clean molybdenum (110) surface, reaction AlMe2(OiPr) → AlMe(OiPr)* + Me* (AlMe2(OiPr) = isopropoxodimethylaluminium), lateral cell area: 1.12 nm² | rev-vdW-DF2//r2SCAN+rVV10 (remark: not checked against measurements) | reaction energy (from the separated reactants to the adsorbed products, with the surface annealed): -3.04 eV
clean copper (111) surface, reaction Si2Cl6 → Si2Cl5* + Cl*, lateral cell area: 0.88 nm² | rev-vdW-DF2//r2SCAN+rVV10 (remark: not checked against measurements) | reaction energy (from the separated reactants to the adsorbed products, with the surface annealed): -1.40 eV
amorphous Al2O3 surface with an OH density of 7.2 nm⁻², reaction O-H* + MoCl5 → O-MoCl4* + HCl at a full inhibitor layer of ethanol (bound by EtOH + OH* → C2H5O* + H2O; 5.4 per nm²), lateral cell area: 1.11 nm² | rev-vdW-DF2//r2SCAN+rVV10 (remark: not checked against measurements; one patch of a glass that a learned potential made; the slab has a lower form) | reaction energy (from the separated reactants to the separated products): -0.04 eV
CH3C(CH2)NC(CH3)N* → CH3C(CH)NC(CH3)N* + H* on Al/Ni-terminated NiAl(110) | r2SCAN+rVV10//rev-vdW-DF2 (remark: not checked against measurements) | reaction energy (each species adsorbed separately): -0.24 eV
reaction Ru(CH3C(CH)CHC(CH2)CH3)(dmpd)* → Ru(dmpd)* + CH3C(CH)CHC(CH2)CH3* on Ru(10-15), dmpd: 2,4-dimethylpentadienyl | RPBE//rev-vdW-DF2 (remark: this method puts whole depositions too far uphill) | reaction energy (each species adsorbed separately): -0.64 eV
reaction of adsorbed Al(CH3)3Cl with adsorbed Rh(PF3)2 to form adsorbed Rh(CH3)(PF3)2 and Al(CH3)2Cl on Rh(211) | rev-vdW-DF2 (remark: this method puts whole depositions too far uphill; a pose with a barely broken bond is lower) | reaction energy (each species adsorbed separately): -0.95 eV
non-crystalline SiBCN with 8 atom % H (represented by Si28B24N54C8H10), reaction Si-C + NH3 → Si-NH2 + H-C of one molecule with one Si-C bond, at one 1.77 Å bond picked for a low transition state and for a low product, with the attacked Si bonded to 2 N and 1 C, and the leaving C to 1 B and 2 Si at angles of 110° and 117° to the bond | rev-vdW-DF2 on r2SCAN+rVV10 geometries (remark: the same calculation in r2SCAN+rVV10 missed its lab check on reaction energies; the glass is a bond-switching model; other bonds change too; this glass's gap and easiest reactions may be those of defects; the attacked bond doesn't fully break) | reaction energy (from the free gas and the empty glass, negative if favourable): -2.43 eV
Si2N2O in the amorphous state, reaction Si-N + NH3 → Si-NH2 + H-N of one molecule with one Si-N bond, arithmetic mean across 3 typical bonds | PBE0-D3(BJ) on r2SCAN+rVV10 geometries (remark: the same calculation in r2SCAN+rVV10 missed its lab check on reaction energies; a learned potential made the glass; at some sites the attacked bond doesn't fully break) | reaction energy (from the free gas and the empty glass, negative if favourable): 1.49 eV
β-Si3N4(0001) with mixed OH/NH termination (6.0 and 6.0 groups per nm², respectively), reaction O-H* + Ru(tmm)(CO)3 → O-Ru(CO)3(tmm·H)* (Ru(tmm)(CO)3 = tricarbonyl(trimethylenemethane)ruthenium), lateral cell area: 1.50 nm² | ωB97M-V//r2SCAN+rVV10 (remark: not checked against measurements; the slab has a lower form) | reaction energy (from the separated reactants to the adsorbed products): -0.66 eV
amorphous SiO2 surface with an OH density of 4.1 nm⁻², reaction Ru(tmm)(CO)3 → Ru(tmm)(CO)2* + CO (Ru(tmm)(CO)3 = tricarbonyl(trimethylenemethane)ruthenium) at a full inhibitor layer of 2,2,6,6-tetramethyl-3,5-heptanedione (enol) (bound by Hthd + OH* → C11H19O2* + H2O; 1.4 per nm²), less one molecule per cell,, lateral cell area: 1.45 nm² | ωB97M-V//r2SCAN+rVV10 (remark: not checked against measurements; one patch of a glass that a learned potential made; the slab has a lower form) | reaction energy (from the separated reactants to the adsorbed products): 0.24 eV | reaction energy (from the separated reactants to the separated products): 0.52 eV
dissociation of adsorbed Co(CO)3(NO) into adsorbed Co(CO)3 and NO on the Si-terminated CoSi2(111) surface precovered with 16.1 silicon atoms per nm², simulation cell of 1.12 nm² in the surface plane | r2SCAN+rVV10//rev-vdW-DF2 (remark: this method puts whole depositions too far uphill) | reaction energy (each species adsorbed separately): 0.30 eV
elementary step CH3CHCH* + * → CH3CHC* + H* on Co(0001) | RPBE//rev-vdW-DF2 (remark: not checked against measurements) | reaction energy (each species adsorbed separately): -0.27 eV
otherwise clean Si(001)-2×1, reaction GeH2C4H9* → GeH2* + H* + CH2C(CH3)2(g) (β-hydride elimination; the group's β H atom goes to a surface Si atom that is three or more bonds from its site) at the two atoms of one dimer (Si-GeH2C4H9 and Si-H), 2.36 nm² cell | r2SCAN+rVV10 (remark: not checked against measurements) | reaction energy (to the separated products): 1.99 eV
reaction Pt(cyclo[CCHCHCHCH])* → Pt* + cyclo[CCHCHCHCH]* on Si-terminated PtSi(011) (axes b < a < c) | rev-vdW-DF2 (remark: this method puts whole depositions too far uphill) | reaction energy (each species adsorbed separately): 0.57 eV
C2H5* + O* → C2H4* + OH* on Ir(211) | optB88-vdW//rev-vdW-DF2 (remark: not checked against measurements) | reaction energy (each species adsorbed separately): -0.41 eV
otherwise H-covered 4H-SiC(000-1) with bilayer steps, reaction H(g) + SiH3* → SiH2* + H2(g) (abstraction by a radical) at a surface Si atom at a step's edge, a neighbouring Si bears H, 2.62 nm² cell | RPBE//r2SCAN+rVV10 (remark: not checked against measurements) | reaction energy (from the separated reactants to the separated products): -0.91 eV | reaction energy (from the separated reactants to the adsorbed products, before desorption): -0.90 eV | desorption energy of the gaseous product: 0.00 eV
W(110) with a terrace Cl density of 0.9 per nm², etch step *W + *Cl → WCl(g) (the W is an adatom, and takes Cl from the terrace), lateral cell area of 1.13 nm² | rev-vdW-DF2//r2SCAN+rVV10 (remark: not checked against measurements) | reaction energy (to the adsorbed products, before desorption): 0.33 eV | reaction energy (to the adsorbed product in its lowest form found): 0.08 eV
organosilicate glass (SiCOH) with CH2 as a quarter of its bridges (modelled as Si32C16O48H32), reaction Si-O + H2 → Si-H + H-O of one molecule with one Si-O bond, at one 1.63 Å bond picked for a low transition state, with the attacked Si bonded to 3 O and 1 C, and the leaving O to 2 Si at an angle of 138° to the bond | r2SCAN on r2SCAN+rVV10 geometries (remark: the same calculation in r2SCAN+rVV10 missed its lab check on reaction energies; the glass is a bond-switching model) | reaction energy (from the free gas and the empty glass, negative if favourable): 1.18 eV
RuAl(110) with 4.0 Cl per nm² on its terrace, etch step *AlCl + *Cl → AlCl2(g) (the Al is an adatom, and takes Cl from the terrace), lateral cell area of 1.00 nm² | rev-vdW-DF2//r2SCAN+rVV10 (remark: not checked against measurements; its electronic state is in doubt; r2SCAN+rVV10's magnetism here may be an artefact) | reaction energy (to the adsorbed products, before desorption): 0.17 eV | reaction energy (to the adsorbed product in its lowest form found): 0.16 eV
Al(C2H5)3Cl* → Al(C2H5)2Cl* + C2H5* on Al/Rh-terminated RhAl(110) | optB88-vdW//rev-vdW-DF2 (remark: this method puts whole depositions too far uphill) | reaction energy (each species adsorbed separately): -0.68 eV
clean Si(001)-2×1, strained by +3.0% in its plane, with its top layer of Sb, reaction 2 Sb (top layer) → Sb2(g) + a dimer vacancy (desorption of a group V dimer) at the two atoms of one dimer (bare Sb and bare Sb), 2.51 nm² slab cell | HSE06-D3(BJ)//r2SCAN+rVV10 (remark: not checked against measurements; for the first to leave a perfect terrace) | reaction energy (to the separated products): 6.66 eV
Al(CH3)F* → Al(CH3)* + F* on Al/Ir-terminated IrAl(110) | RPBE//rev-vdW-DF2 (remark: this method puts whole depositions too far uphill) | reaction energy (each species adsorbed separately): 0.71 eV
the reaction CH3C(CH2)NH2* → CH3C(CH2)NH* + H* on Si-terminated NiSi2(111) | rev-vdW-DF2 (remark: not checked against measurements) | reaction energy (each species adsorbed separately): -0.32 eV
the reaction Sc(CH3C(O)CHC(CH2)O)(acac)2* → Sc(acac)2* + CH3C(O)CHC(CH2)O* on Al/Sc-terminated Al3Sc(111), acac: acetylacetonate | rev-vdW-DF2 (remark: this method puts whole depositions too far uphill) | reaction energy (each species adsorbed separately): 0.14 eV
Si(CH3)2* dissociation into SiCH3* and CH3* on Ni(111) | optB88-vdW//rev-vdW-DF2 (remark: not checked against measurements) | reaction energy (each species adsorbed separately): -0.02 eV
elementary step MoO(NH3)(OH)* → MoO(NH2)(OH)* + H* on β-Mo2N(001) (Mo/N termination) | RPBE//rev-vdW-DF2 (remark: this method puts whole depositions too far uphill) | reaction energy (each species adsorbed separately): -0.06 eV
amorphous SiO2 with one OH group to six Si (modelled as Si36O75H6), reaction Si-O + HF → Si-F + H-O of one molecule with one Si-O bond, at one 1.62 Å bond picked as typical, with the attacked Si bonded to 4 O, and the leaving O to 2 Si at an angle of 142° to the bond | r2SCAN+rVV10 (remark: this method missed its lab check on reaction energies; the glass is a bond-switching model) | reaction energy (from the free gas and the empty glass, negative if favourable): -0.18 eV
SiCl3CH3_ads → SiCl2CH3_ads + Cl_ads on silicon-terminated tetragonal WSi2(112) | optB88-vdW//rev-vdW-DF2 (remark: not checked against measurements) | reaction energy (each species adsorbed separately): -1.34 eV
uncovered GaN (10-10) crystal face, etch step HCl(g) → Cl (on 1 Ga) + H (on 1 N) (HCl splitting its H-Cl bond, starting over Ga and N), periodic slab with a lateral area of 0.99 nm² | HSE06-D3(BJ)//r2SCAN+rVV10 (remark: not checked against measurements) | reaction energy (from the separated reactants to the product): -3.22 eV
the reaction Nb(N(CH3)2)3* → Nb(N(CH3)2)2* + N(CH3)2* on Si-terminated NbSi2(10-12) | r2SCAN+rVV10//rev-vdW-DF2 (remark: this method puts whole depositions too far uphill) | reaction energy (each species adsorbed separately): -0.51 eV
OSG (SiCOH) with two methyl groups per three Si atoms (modeled as Si27C18O45H54), reaction Si-O + NH3 → Si-NH2 + H-O of one molecule with one Si-O bond, at one 1.63 Å bond selected for a low product energy, attacked Si coordinated by 3 O and 1 C, leaving O by 2 Si, Si–O–Si angle 138° | PBE0-D3(BJ) on r2SCAN+rVV10 geometries (remark: the same calculation in r2SCAN+rVV10 missed its lab check on reaction energies; the glass is a bond-switching model) | reaction energy (from the free gas and the empty glass, negative if favourable): 0.05 eV
SiH3F(ads) → SiH3(ads) + F(ads) on Si-terminated C54-phase TiSi2(111) | r2SCAN+rVV10//rev-vdW-DF2 (remark: not checked against measurements) | reaction energy (each species adsorbed separately): 0.05 eV